{"compound": "SrScOsO6", "space_group": "P312", "system": "189Os Mössbauer spectrum", "method": "r²SCAN", "Os Mössbauer isomer shift with respect to the ¹⁸⁹Ir source [mm/s]": -1.86}